DFT results

We ran r²SCAN + spin-orbit coupling on holes in Sr2Al2SiO7 in P2_1 (remark: The holes are so heavy that they may hop rather than move in bands, which the calculation assumes) and found that its Seebeck coefficient at room temperature and a carrier concentration of 1e+18 cm⁻³ is 735 μV/K, its Seebeck coefficient at room temperature and a carrier concentration of 1e+19 cm⁻³ is 536 μV/K, its Seebeck coefficient at room temperature and a carrier concentration of 1e+20 cm⁻³ is 339 μV/K and its Seebeck coefficient at room temperature and a carrier concentration of 1e+21 cm⁻³ is 149 μV/K.
We ran r²SCAN + spin-orbit coupling on holes in Y2Mo4O15 in P21/c (remark: The holes are so heavy that they may hop rather than move in bands, which the calculation assumes) and found that its Seebeck coefficient at room temperature and a carrier concentration of 1e+18 cm⁻³ is 742 μV/K, its Seebeck coefficient at room temperature and a carrier concentration of 1e+19 cm⁻³ is 544 μV/K, its Seebeck coefficient at room temperature and a carrier concentration of 1e+20 cm⁻³ is 346 μV/K and its Seebeck coefficient at room temperature and a carrier concentration of 1e+21 cm⁻³ is 148 μV/K.
When electrons in K3ZnH5 in I4/mcm is calculated with r²SCAN + spin-orbit coupling, the Seebeck coefficient at room temperature and a carrier concentration of 1e+18 cm⁻³ is -572 μV/K, the Seebeck coefficient at room temperature and a carrier concentration of 1e+19 cm⁻³ is -374 μV/K, the Seebeck coefficient at room temperature and a carrier concentration of 1e+20 cm⁻³ is -185 μV/K and the Seebeck coefficient at room temperature and a carrier concentration of 1e+21 cm⁻³ is -51 μV/K.
We ran r²SCAN + spin-orbit coupling on holes in C4H14CaN2O7 in P-1 and found that its Seebeck coefficient at room temperature and a carrier concentration of 1e+18 cm⁻³ is 697 μV/K, its Seebeck coefficient at room temperature and a carrier concentration of 1e+19 cm⁻³ is 499 μV/K, its Seebeck coefficient at room temperature and a carrier concentration of 1e+20 cm⁻³ is 302 μV/K and its Seebeck coefficient at room temperature and a carrier concentration of 1e+21 cm⁻³ is 107 μV/K.